Q: What does HSE06-D3(BJ)//r²SCAN+rVV10 with a ωB97M-V cluster correction give for the etch step (*O)2SiF2 + CF4(g) → (*O)SiF3 + *OCF3 (CF4 breaking the Si-O back bond; once the site has reacted with 1 HF) on a-SiO2 with 4.1 F atoms/nm² (central Si with r(Si–F) = 1.56, 1.57 Å and r(Si–O) = 1.60, 1.60 Å before reaction, scissile bond 1.60 Å, A_cell = 1.45 nm²) (remark: r2SCAN+rVV10 missed its lab check on barriers; one patch of a glass that a learned potential made; one site of one small amorphous model; the surface is metastable, as it has a lower form)?
A: The intrinsic activation barrier (referenced to the adsorbed reactants) is 3.31 eV, the transition-state energy relative to the separated reactants is 3.12 eV, the E_a (reverse) is 3.34 eV and the overall E_a (max. rise from any state to a later state) is 3.31 eV.

Task: estimate the HSE06 band edges on the r²SCAN+rVV10 line-up result for the Mo(110)/wz-Al0.67Sc0.33N(0001)/Mo(110) heterostructure under short-circuit conditions (8 cation planes thick, ordered alloy with zigzag chains of the rarer cation, bcc Mo strained to fit the film, abrupt single-domain model, with 1 N removed and 1 O added for each outermost cation at its top interface, polarized away from the top interface) (remark: this method missed its lab check).
Answer: conduction-band offset from the electrode Fermi level (P away from the interface) 1.32 eV, electron Schottky barrier height with polarization pointing toward the interface 1.80 eV, Φ_p (P pointing away from the interface) 3.00 eV and p-type Schottky barrier with polarisation pointing towards the interface 2.51 eV

Task: estimate the r²SCAN result for Ce-doped antipolar orthorhombic Pbca Hf0.5Zr0.5O2 with 12.5% of the cation sites occupied by Ce (on a (111) polar-phase template at -2% epitaxial strain, in its own energetically favored orientation, one Hf14Zr14Ce4O64 quasirandom configuration) (remark: not checked against measurements).
Answer: smallest of the three pseudocubic lattice parameters 5.059 angstrom, intermediate pseudo-cubic cell parameter 5.109 angstrom and longest cell edge in the pseudocubic setting 5.248 angstrom

Task: estimate the r²SCAN+rVV10 result for acetic acid adsorbed on β-Si3N4(0001) with 6.0 Si-H and 6.0 NH per nm² (adsorbed as the whole molecule, 0.67 per square nanometre).
Answer: shortest donor-H-to-acceptor distance in N-H···O hydrogen bonds from the surface 2.20 angstrom, maximum change in C–O bond length upon adsorption -0.016 angstrom, maximum change in O–H bond length upon adsorption 0.012 angstrom and largest C-C bond length change upon adsorption -0.003 angstrom

Q: What does r²SCAN with half a core hole give for an O atom (neighbours In at 2.12 Å (which has 6 O), In at 2.18 Å (6 O), Zn at 2.20 Å (5 O), In at 2.28 Å (5 O)) in amorphous In-Zn oxide (In:Zn = 1:2) (defect-free, quenched sample 6, 1 eV broadening, energy scale calibrated to ZnO's measured peak) (remark: such values missed their lab check; a learned potential made the glass)?
A: The O K-edge XANES onset energy at σ = 0.25 Mb is 531.02 eV, the absorption-weighted mean photon energy ⟨E⟩ at the O K edge from 528 to 548 eV is 538.49 eV, the position of the 1st of 4 absorption peaks at the O K edge is 532.7 eV, the absorption peak position E_peak at the O K edge (peak 2 of 4) is 535.8 eV, the O K-edge absorption peak energy (3rd of 4 peaks) is 540.4 eV and the O K-edge XANES peak energy (peak 4 of 4) is 545.5 eV.

Task: estimate the HSE06 result for a vacant O site (VO) in rhombohedral perovskite lanthanum aluminate (total magnetization (μB): 0 for q = +2, 1 for q = +1) (remark: such energies were too low in their lab check).
Answer: vertical photoluminescence energy for electron capture at charge +2 0.69 eV, E_abs for electron photoemission to the conduction band from q = +1 (vertical) 3.13 eV, vertical optical emission energy, defect to valence band, charge +1 before capture 2.33 eV and vertical photoionization energy for hole emission from charge state +2 4.77 eV

Q: What does r²SCAN on r²SCAN+rVV10 geometries give for a surface Al atom (bonded to 3 N, and to N of the adsorbate; 1.7 Å below the adsorbate-free surface's top heavy atom) beside intact adsorbed HNMe2 on F-covered AlN(0001) (3 F per 4 topmost Al) (adsorption density 1.00 nm⁻²) (remark: the slab has an unscreened polarization field; a bond of the surface opens)?
A: The Al Bader charge (ground state) is 2.40 e and the final-state Bader charge of Al, including the core-hole charge is 2.65 e.

Q: What does r²SCAN + harmonic transition-state theory give for C migration by the interstitial mechanism in Ti2AlN [P63/mmc] (at rest C takes a site of N and pushes that atom out, in the slowest direction, along [001]) (remark: not checked against measurements; the lowest interstitial has a host atom off its site, which may take a high barrier to reach; in the undisturbed crystal it would dissolve less, bind to vacancies more strongly and perhaps move faster; reaching this path from the most stable site may cost more)?
A: The common logarithm of the diffusion constant in m² s⁻¹ at 100 °C is -69.1, the common logarithm of the diffusion constant in m² s⁻¹ at 400 °C is -40.9, the common logarithm of the diffusion constant in m² s⁻¹ at 800 °C is -27.8, the activation energy for diffusion from the Arrhenius slope at 400 °C is 4.69 eV and the log10 of the diffusion pre-exponential factor D_0 (m²/s) at 400 °C is -5.8.

Task: estimate the HSE06 ΔSCF on r²SCAN geometries result for an O atom (neighbours Zn at 1.93 Å (which has 4 O), Zn at 1.96 Å (4 O), In at 2.03 Å (5 O); 3.91 Å from the defect) at an O vacancy holding one H (charge +1; as H on metal; the missing O was bonded to 1 In and 2 Zn; nearest metals Zn at 1.9 Å, Zn at 1.9 Å, In at 2.8 Å, Ga at 3.2 Å and Ga at 3.4 Å) in amorphous In-Ga-Zn oxide (In:Ga:Zn = 1:1:2) (remark: not checked against measurements; a learned potential made the glass; without the cell's charged background, about 0.2 eV higher per unit of positive charge).
Answer: O 1s XPS binding energy shift vs. the mean over O atoms in the defect-free film -0.20 eV

Q: What does r²SCAN give for an In atom (bonded to 5 O; 3.80 Å from the defect) at an O vacancy holding one H (charge +1; as H on metal; the missing O was bonded to 4 In; nearest metals In at 2.2 Å, In at 2.3 Å, In at 2.3 Å, In at 2.4 Å and In at 3.6 Å) in non-crystalline In-Ga oxide of metal composition In:Ga = 3:1 (remark: not checked against measurements; a learned potential made the glass; without the cell's charged background, about 0.2 eV higher per unit of positive charge; with the core hole its sign may differ)?
A: The In 1s binding energy shift without final-state effects, relative to the In average in the defect-free film is 0.11 eV and the defect-induced initial-state shift in the In 1s binding energy of the same atom is -0.15 eV.

Task: estimate the HSE06 result for F in an interstitial position paired with O in an interstitial position (F_i–O_i) in germanium-I (at the measured lattice, charge -1, Cs symmetry, local vibrational mode: the 2nd highest of 2) (remark: the cell may be too small).
Answer: harmonic vibrational frequency (64-site supercell, single k-point) 476 cm⁻¹

Task: estimate the ωB97M-V//ωB97X-D3(BJ) (ωB97X-V for some structures) result for the gas-phase ligand exchange MoF6 + In(CH3)3 → Mo(CH3)F5 + In(CH3)2F.
Answer: κ_Eck at 100 °C for the highest-lying TS 1, κ_Eck at 200 °C for the highest-lying TS 1, κ_Eck at 300 °C for the highest-lying TS 1 and κ_Eck at 400 °C for the highest-lying TS 1